Computed values

Formula & Symmetry & Case & Method & Remark & Result \\
\hline
trigonal AlGaIn4P6 & No. 156 & neutral P vacancy (site 4 of 6), 48-atom cell, μ_i = μ_i(pure element) & DFT-PBEsol & - & formation energy 3.06 eV \\
trigonal V2Ta2CN3 & No. 156 & neutral native C interstitial, supercell of 32 atoms & DFT-r2SCAN & - & density of states within about 0.4 eV of the Fermi level 0.535 states/eV per atom \\
orthorhombic V5Ge & No. 65 & - & MACE-MPA-0 (machine-learned potential) & without LO-TO splitting & highest zone-center phonon 235 cm⁻¹ \\
orthorhombic Hg3STe2 & No. 36 & - & Stillinger-Weber (force field) & - & volume 30.5 Å³ per atom \\
TiZr2Se6 & - & atomically thin sheet & DFT (LDA) & - & electron affinity 5.51 eV \\
tetragonal Al5Ni2Pt2Ru & No. 99 & neutral Ni vacancy (14-fold site), 40-atom cell, μ_i = μ_i(pure element) & PET-OMat-S (machine-learned potential) & - & formation energy 1.32 eV \\
monoclinic AlZnNi4 & No. 12 & Au atom occupying a Ni lattice site (next to 3 Al, 7 Ni and 2 Zn), on 1 of 24 sublattice sites & DFT-r2SCAN & - & density of states within about 0.4 eV of the Fermi level 0.967 states/eV per atom \\
(11-20)-oriented hexagonal Zn2Sr surface & No. 194 & film thickness 8.7 Å & DFT-r2SCAN & - & calculated band gap 0.00 eV \\
tetragonal ZnPt4Fe & No. 123 & - & DFT-PBEsol & - & volume 14.1 Å³ per atom \\
tetragonal Sn4InPd3La2 & No. 115 & neutral Sn vacancy (site 2 of 3), supercell of 30 atoms & DFT-r2SCAN & - & mean outward shift of the defect site's first shell of neighbours -0.021 Å; largest shift of a host atom 0.084 Å \\
hexagonal FeNbB4 & No. 191 & neutral interstitial O atom, supercell of 24 atoms & MS0 & - & density of states within about 0.4 eV of the Fermi level 0.302 states/eV per atom \\
Nb4TaIr11 & P4/mmm & middle pair & DFT-PBEsol & - & density of states within about 0.4 eV of the Fermi level 0.528 states/eV per atom; interaction energy of the pair (negative for attraction) -0.249 eV \\
monoclinic AlB6P5As2 & No. 8 & - & DFT-r2SCAN & - & density of states within about 0.4 eV of the Fermi level 0.122 states/eV per atom \\
(10-10)-oriented rhombohedral HfMgAs2 surface & No. 166 & film thickness 6.6 Å & rev-vdW-DF2 & - & calculated band gap 0.00 eV \\
(110)-oriented monoclinic Ni2Zr3Sc2 surface & No. 12 & film thickness 9.3 Å & HISS & - & density of states within about 0.2 eV of the Fermi level 0.732 states/eV per atom \\
monoclinic Sb3As5Se12 & No. 6 & - & r2SCAN+D3(BJ) & - & volume 25.9 Å³ per atom \\